Computed values

- the reaction NO* → N* + O* on Ru(10-15): harmonic transition-state theory on optB88-vdW//rev-vdW-DF2 (remark: the same calculation in rev-vdW-DF2 missed its lab check on barriers) log10 of the forward rate constant in s⁻¹ (200 °C) 12.8, log10 of the forward rate constant in s⁻¹ (300 °C) 12.8, log10 of the forward rate constant in s⁻¹ (400 °C) 12.9, log10 of the backward rate constant in s⁻¹ (300 °C, per site at unit coverages) -5.8